Computed values

According to DFT-r2SCAN, Ti substituting for W at the coincidence interface of tetragonal WSi2(110) with Ti-terminated TiN(111) (area per solute 0.71 nm², supercell with 4:9 surface cells, rotation angle 0.2°, in-plane strains in TiN of 1.2% and 0.4%) (remark: not checked against measurements; an idealized interface, with no sites tried inside the TiN) has a segregation energy from a substitutional site in bulk WSi2 (negative if bound) (most stable site) of -0.11 eV.